Computed values

Within GGA-PBEsol, CsRbV2N4 (F-43m) (-1.2% biaxial strain in the (001) plane) is found to have an energy relative to the unstrained cell of 1.925 meV/atom and a mean in-plane stress, positive in tension of -1.458 GPa.